Simulation summary

Crystal & Space group & Theory & Result \\
\hline
ScTiNiIr & F-43m & DFT (r2SCAN) & scandium 3d density of states at the Fermi energy per eV per scandium atom 0.31; titanium 3d density of states at the Fermi energy per eV per titanium atom 0.87; nickel 3d density of states at the Fermi energy per eV per nickel atom 0.61; iridium 5d density of states at the Fermi energy per eV per iridium atom 0.22 \\
Ba2MgAu3Sn4 & P-4m2 & DFT (r2SCAN) & barium 5d density of states at the Fermi energy per eV per barium atom 0.33; gold 5d density of states at the Fermi energy per eV per gold atom 0.10; tin 5s density of states at the Fermi energy per eV per tin atom 0.050; tin 5p density of states at the Fermi energy per eV per tin atom 0.50 \\
PdIrTe₆ & R3̄ & r2SCAN+rVV10 & palladium 4d density of states at the Fermi energy per eV per palladium atom 0.30; iridium 5d density of states at the Fermi energy per eV per iridium atom 0.45; tellurium 5s density of states at the Fermi energy per eV per tellurium atom 0.032; tellurium 5p density of states at the Fermi energy per eV per tellurium atom 0.48 \\
Zr2NiPdAg2In2 & P-4m2 & DFT (r2SCAN) & zirconium 4d density of states at the Fermi energy per eV per zirconium atom 0.77; nickel 3d density of states at the Fermi energy per eV per nickel atom 0.46; palladium 4d density of states at the Fermi energy per eV per palladium atom 0.15; silver 4d density of states at the Fermi energy per eV per silver atom 0.074; indium 5s density of states at the Fermi energy per eV per indium atom 0.012; indium 5p density of states at the Fermi energy per eV per indium atom 0.24 \\